First-principles data

compound; space group; functional; result; measured
Al₂SbAs; P4̄m2; DD-r²SCANH with spin-orbit coupling; calculated bandgap 1.34 eV; -
P₄O₆ (phosphorus trioxide); Cmcm; GW (G₀W₀@r²SCAN); calculated bandgap 7.37 eV; -
GeTaO₄F; P4/n; HSE06; atomic volume 13.9 A^3/atom; -
ScCu₂As₂; P3̄m1; r²SCAN+rVV10; atomic volume 16.9 A^3/atom; -
BaPd₂Ga₂; Fddd; PBEsol; "density ρ 7.41 g cm⁻³; decomposition energy ΔEd (compound minus competing phases) 47 meV/atom; DOS at EF 0.55 per eV per atom"; -
V₁₆N₁₇; P6̄m2; r²SCAN; heat of formation -1.28 eV/atom; -
ScNbN₂; P6₃/mmc; HSE06; "calculated lowest direct bandgap 0.43 eV; calculated Eg (with SOC) 0.37 eV"; -
Co2TaAl; P63/mmc; r²SCAN; incompressibility 187 GPa; -
NaNi₂Pt₄Au₃; R3̄m; r²SCAN; heat of formation -0.13 eV/atom; -
KNaSr2Ti2Ta2N8; P4/nmm; r²SCAN; "density ρ 5.49 g cm⁻³; decomposition energy ΔEd (compound minus competing phases) 64 meV/atom; cohesive energy 5.62 eV/atom"; -
As₄S₃ (tetraarsenic trisulfide); P2₁3; r²SCAN+rVV10; incompressibility 11 GPa; As4S3 (dimorphite, Pnma): bulk modulus 17 GPa (isothermal, static compression)
La3BiS3; P213; r²SCAN+rVV10; heat of formation -2.10 eV/atom; -